Pb$_{2}$ZrHfO$_{6}$ (space group #123) by DFT (PBE) → wavenumber of the lowest-lying optical phonon at the Brillouin zone centre (negative if imaginary) -134.9 cm^-1
AgMnSi (space group #216) by DFT (r2SCAN) → wavenumber of the lowest-lying optical phonon at the Brillouin zone centre (negative if imaginary) 182.4 cm^-1
lithium hexafluoroaurate (space group #148), under biaxial strain of +1.6% in the (0001) plane, other dimensions fixed by DFT-LDA → wavenumber of the lowest-lying optical phonon at the Brillouin zone centre (negative if imaginary) 163.9 cm^-1
sodium lanthanum titanate (space group #121) by DFT (PBEsol) → wavenumber of the lowest-lying optical phonon at the Brillouin zone centre (negative if imaginary) -63.69 cm^-1, one-third of the trace of the high-frequency dielectric tensor 6.609, zero-frequency electronic refractive index (directional average) 2.571, birefringence (n$_{e}$ − n$_{o}$) 0.023